HSE06 on r²SCAN geometries predicts that a Ga atom (bonded to 4 O; 3.01 Å from the defect) at an O vacancy with one H 3.9 Å away (charge -1; as H on metal; the missing O was bonded to 2 Ga and 2 Zn; the metals nearest to the vacant site are Ga at 1.4 Å, Ga at 1.7 Å, Ga at 2.1 Å, Ga at 3.0 Å and Ga at 3.6 Å) in non-crystalline Ga-Zn oxide of metal composition Ga:Zn = 5:1 (remark: such values missed their lab check; a learned potential made the glass; metals trap two of the electrons) has a ⁷¹Ga quadrupolar coupling constant C_Q of -12.2 MHz. LAK on r²SCAN geometries gives a Ga atom (bonded to 4 O; 3.76 Å from the defect) at an O vacancy with one H 2.5 Å away (charge -1; as H on metal; the missing O was bonded to 1 Ga and 3 Zn; the metals nearest to the vacant site are Ga at 1.6 Å, Zn at 1.6 Å, Zn at 1.7 Å, Zn at 2.5 Å and Ga at 3.2 Å) in non-crystalline Ga-Zn oxide of metal composition Ga:Zn = 1:5 (remark: such values missed their lab check; a learned potential made the glass; metals trap two of the electrons, and in HSE06 such forms are almost never as stable as charge +1) a ⁷¹Ga quadrupolar coupling constant C_Q of -11.8 MHz. DFT (r2SCAN) gives a Ga atom (bonded to 4 O; 3.43 Å from the defect) at an O vacancy with one H 2.0 Å away (charge -1; as H on metal; the missing O was bonded to 1 In and 2 Ga; the metals nearest to the vacant site are In at 1.5 Å, Ga at 2.0 Å, Ga at 2.6 Å, Zn at 3.3 Å and Ga at 3.4 Å) in amorphous mixed oxide of indium, gallium and zinc in the atomic proportions 2:3:1 (remark: such values missed their lab check; a learned potential made the glass; it may ionize in a larger cell; metals trap two of the electrons, and in HSE06 such forms are almost never as stable as charge +1) a ⁷¹Ga quadrupolar coupling constant C_Q of 9.5 MHz and an EFG asymmetry parameter η of 0.86. LAK on r²SCAN geometries predicts that a Ga atom (neighbours O at 1.83, 1.85 and 1.86 Å; H at 1.71 Å; nearest metal In at 3.04 Å; 1.71 Å from the defect) at an O vacancy holding one H (charge +1; as H on metal; the missing O was bonded to 2 Ga and 1 Zn; nearest metals Ga at 1.9 Å, Ga at 1.9 Å, Zn at 2.3 Å, Zn at 3.6 Å and Zn at 3.7 Å) in amorphous mixed oxide of indium, gallium and zinc in the atomic proportions 1:4:1 (remark: such values missed their lab check; a learned potential made the glass) has a ⁷¹Ga quadrupolar coupling constant C_Q of 12.5 MHz and an EFG asymmetry parameter η of 0.74.